Calculated properties

La_Ti in a-Ti₃₅Al₁₅N₅₀, mean over sites by RPBE on r2SCAN geometries (remark: not checked against measurements; a learned potential made the glass; only 1 site gave a value; sites were chosen for an easy hop of the host's atom) → binding energy to a neighboring Ti vacancy (positive = attractive) 1.71 eV, migration barrier into a neighboring Ti vacancy 0.43 eV
Pt_Ti in a-Ru₅₀Ti₅₀, mean over sites by RPBE on r2SCAN geometries (remark: not checked against measurements; a learned potential made the glass; only 1 site gave a value; sites were chosen for an easy hop of the host's atom) → binding energy to a neighboring Ti vacancy (positive = attractive) 0.09 eV, migration barrier into a neighboring Ti vacancy 1.05 eV
Re_Ti in a-TiB₂, mean over sites by RPBE on r2SCAN geometries (remark: not checked against measurements; a learned potential made the glass; some hops differ from the host atom's; sites were chosen for an easy hop of the host's atom) → binding energy to a neighboring Ti vacancy (positive = attractive) -0.03 eV, vacancy-hop activation energy relative to Ti self-diffusion (migration barrier difference minus binding energy) 0.61 eV